DFT results

| crystal | space group | method | remark | highest zone-center phonon [cm-1] |
|---|---|---|---|---|
| GdYBi2 | R-3m | PET-OMat-S (machine-learned potential) | without LO-TO splitting | 146 |